## SiH3N(CH3)2 adsorbed on Si-terminated IrSi(011) (axes b < a < c) precovered with 7.6 Cl per nm², 1.57 nm² cell
r2SCAN+rVV10//rev-vdW-DF2 results
remark: the same calculation in rev-vdW-DF2 missed its lab check on clean surfaces; it may split as it lands
adsorption energy (negative if bound): -0.42 eV

## I adatom on PF3-precovered, Si-terminated NiSi2(111) (1.7 PF3 per nm²), supercell area of 1.15 nm²
optB88-vdW//rev-vdW-DF2 results
remark: the same calculation in rev-vdW-DF2 missed its lab check on clean surfaces; an adsorbed state may be short-lived
adsorption energy (negative if bound): -2.65 eV
change in adsorption energy from the clean surface (positive if weaker): -0.12 eV